Calculated properties

At the r2SCAN+U level, MnNaCsAs₂O₆ [P2₁] shows an incompressibility of 37 GPa.
At the r2SCAN+rVV10 level, BaTi(PO4)2 [C2/m] shows an atomic volume of 13.6 Å³/atom.
At the r2SCAN+U level, MnYO₃ [P6₃cm] shows an incompressibility of 165 GPa.
According to r2SCAN meta-GGA, Ga₂RuCo [Fm3̄m] has a modulus of elasticity in shear of 96 GPa and a Young's modulus of 247 GPa.